Q: What does r2SCAN give for a Zn atom (bonded to 4 O; 3.25 Å from the defect) at an O vacancy holding one H (charge -1; as H on metal; the missing O was bonded to 3 In and 1 Ga; nearest metals In at 2.0 Å, Ga at 2.1 Å, In at 2.2 Å, In at 2.2 Å and Zn at 3.3 Å) in non-crystalline In–Ga–Zn oxide with [In]:[Ga]:[Zn] = 3:1:2 (remark: not checked against measurements; a learned potential made the glass; it may ionize in a larger cell; metals trap two of the electrons, and in HSE06 such forms are almost never as stable as charge +1; without the cell's charged background, about 0.2 eV higher per unit of positive charge; with the core hole its sign may differ)?
A: The initial-state ΔBE(Zn 1s) vs. the Zn mean in the defect-free film is -0.27 eV and the initial-state Zn 1s core-level shift (CLS) from the same atom's binding energy in the pristine structure is -0.20 eV.

Task: estimate the r2SCAN result for a Zn atom (bonded to 4 O; 2.48 Å from the defect) at interstitial H (charge -1; as a hydroxyl; nearest metals Zn at 2.5 Å, Zn at 2.6 Å, In at 2.8 Å, Ga at 3.0 Å and In at 3.2 Å) in non-crystalline In–Ga–Zn oxide with [In]:[Ga]:[Zn] = 2:1:3 (remark: not checked against measurements; a learned potential made the glass; it may ionize in a larger cell; metals trap two of the electrons, and in HSE06 such forms are almost never as stable as charge +1; includes a lasting rearrangement of the glass; without the cell's charged background, about 0.2 eV higher per unit of positive charge; with the core hole its sign may differ).
Answer: initial-state ΔBE(Zn 1s) vs. the Zn mean in the defect-free film -0.17 eV and initial-state Zn 1s core-level shift (CLS) from the same atom's binding energy in the pristine structure 0.14 eV

Task: estimate the r2SCAN result for a Zn atom (bonded to 4 O; 3.17 Å from the defect) at an O vacancy with one H 2.9 Å away (charge -1; as H on metal; the missing O was bonded to 4 Zn; the metals nearest to the vacant site are Zn at 1.1 Å, Zn at 1.6 Å, Zn at 2.2 Å, Zn at 3.2 Å and Zn at 3.3 Å) in amorphous In-Ga-Zn oxide (In:Ga:Zn = 1:1:4) (remark: not checked against measurements; a learned potential made the glass; metals trap two of the electrons, and in HSE06 such forms are almost never as stable as charge +1; includes a lasting rearrangement of the glass; without the cell's charged background, about 0.2 eV higher per unit of positive charge; with the core hole its sign may differ).
Answer: initial-state ΔBE(Zn 1s) vs. the Zn mean in the defect-free film -0.11 eV and initial-state Zn 1s core-level shift (CLS) from the same atom's binding energy in the pristine structure -0.10 eV

Task: estimate the r2SCAN result for a Zn atom (bonded to 4 O; 3.59 Å from the defect) at an O vacancy with one H 3.7 Å away (charge -1; as H on metal; the missing O was bonded to 4 In; the metals nearest to the vacant site are Ga at 1.7 Å, In at 1.7 Å, In at 1.8 Å, In at 3.2 Å and Zn at 3.6 Å) in non-crystalline In–Ga–Zn oxide with [In]:[Ga]:[Zn] = 4:1:1 (remark: not checked against measurements; a learned potential made the glass; it may ionize in a larger cell; metals trap two of the electrons, and in HSE06 such forms are almost never as stable as charge +1; without the cell's charged background, about 0.2 eV higher per unit of positive charge; with the core hole its sign may differ).
Answer: initial-state ΔBE(Zn 1s) vs. the Zn mean in the defect-free film 0.01 eV and initial-state Zn 1s core-level shift (CLS) from the same atom's binding energy in the pristine structure -0.09 eV

Q: What does r2SCAN give for a Zn atom (with a share of the trapped electrons; neighbours O at 1.89 and 1.95 Å; nearest metal Zn at 2.56 Å; 1.77 Å from the defect) at an O vacancy with one H 3.7 Å away (charge -1; as H on metal; the missing O was bonded to 1 In and 2 Zn; the metals nearest to the vacant site are In at 1.7 Å, Zn at 1.8 Å, Zn at 1.9 Å, Zn at 2.5 Å and Zn at 3.2 Å) in low-density amorphous InGaZnO4 (5.24 g/cm³) (remark: not checked against measurements; a learned potential made the glass; metals trap two of the electrons, and in HSE06 such forms are almost never as stable as charge +1; without the cell's charged background, about 0.2 eV higher per unit of positive charge; with the core hole its sign may differ)?
A: The initial-state ΔBE(Zn 1s) vs. the Zn mean in the defect-free film is 0.95 eV and the initial-state Zn 1s core-level shift (CLS) from the same atom's binding energy in the pristine structure is 0.95 eV.

Task: estimate the r2SCAN result for a Zn atom (bonded to 4 O; 3.90 Å from the defect) at an O vacancy (charge +2; the missing O was bonded to 4 Zn; nearest metals Zn at 2.1 Å, Zn at 2.6 Å, Zn at 2.7 Å, Zn at 2.8 Å and Zn at 3.4 Å) in a-GaZnO (Ga:Zn = 1:5) (remark: not checked against measurements; a learned potential made the glass; without the cell's charged background, about 0.2 eV higher per unit of positive charge; with the core hole its sign may differ).
Answer: initial-state ΔBE(Zn 1s) vs. the Zn mean in the defect-free film -0.25 eV and initial-state Zn 1s core-level shift (CLS) from the same atom's binding energy in the pristine structure -0.23 eV

Q: What does r2SCAN give for a Zn atom (neighbours O at 1.94, 2.00 and 2.01 Å; H at 1.73 Å; nearest metal Zn at 2.99 Å; 1.73 Å from the defect) at an O vacancy holding two H (charge 0; as two H on metals; the missing O was bonded to 4 Zn; nearest metals Zn at 1.9 Å, Zn at 1.9 Å, Zn at 1.9 Å, Zn at 2.2 Å and Ga at 3.5 Å) in amorphous In-Ga-Zn oxide (In:Ga:Zn = 5:1:6) (remark: not checked against measurements; a learned potential made the glass; with the core hole its sign may differ)?
A: The initial-state ΔBE(Zn 1s) vs. the Zn mean in the defect-free film is 0.59 eV and the initial-state Zn 1s core-level shift (CLS) from the same atom's binding energy in the pristine structure is 0.76 eV.

Q: What does r2SCAN give for a Zn atom (bonded to 4 O; 2.42 Å from the defect) at interstitial H (charge -1; as a hydroxyl; nearest metals Zn at 2.4 Å, In at 2.6 Å, In at 2.7 Å, Ga at 2.9 Å and Zn at 2.9 Å) in non-crystalline In–Ga–Zn oxide with [In]:[Ga]:[Zn] = 1:1:2 (remark: not checked against measurements; a learned potential made the glass; it may ionize in a larger cell; metals trap two of the electrons, and in HSE06 such forms are almost never as stable as charge +1; includes a lasting rearrangement of the glass; without the cell's charged background, about 0.2 eV higher per unit of positive charge; with the core hole its sign may differ)?
A: The initial-state ΔBE(Zn 1s) vs. the Zn mean in the defect-free film is -0.14 eV and the initial-state Zn 1s core-level shift (CLS) from the same atom's binding energy in the pristine structure is 0.41 eV.